DFT results

Compound; Case; Method; Remark; Result
N vacancy near the Si3N4/Al0.25Ga0.75N interface, polar faces of Al0.25Ga0.75N; 5.9 Å inside Al0.25Ga0.75N from its N-polar (000-1) interface with Si3N4 (interface 2), bonded to 2 Al and 2 Ga; DFT-HSE06; "one site in one model; this method missed its lab check"; "transition level above valence band of Al0.25Ga0.75N (+1/0) 3.38 eV; transition level below conduction band of Al0.25Ga0.75N (+1/0) 0.34 eV; transition level above valence band of amorphous Si3N4 (+1/0) 2.99 eV; transition level below conduction band of amorphous Si3N4 (+1/0) 1.46 eV; transition level above valence band of Al0.25Ga0.75N (0/-1) 3.58 eV; transition level below conduction band of Al0.25Ga0.75N (0/-1) 0.14 eV"
N vacancy close to the Al0.25Ga0.75N(0001)/Al2O3 interface; 0.9 Å inside Al0.25Ga0.75N from its N-polar (000-1) interface with Al2O3 (interface 2), bonded to 1 Al and 3 Ga; DFT-r2SCAN; "one site in one model; the defect moves or rebonds away from this site; includes a wider rearrangement of the stack; not converged with the cell's size; the same calculation in HSE06 missed its lab check"; transition level above valence band of Al0.25Ga0.75N (+3/+1) 0.58 eV
O vacancy near the SiO2/Al0.25Ga0.75N interface, polar faces of Al0.25Ga0.75N; 2.7 Å inside the a-SiO2 layer, measured from interface 2 with the N-face (000-1) of Al0.25Ga0.75N, site bonded to 2 Si atoms; TASK; "one site in one model; includes a wider rearrangement of the stack; not converged with the cell's size; the same calculation in HSE06 missed its lab check"; transition level above valence band of Al0.25Ga0.75N (+2/0) 3.02 eV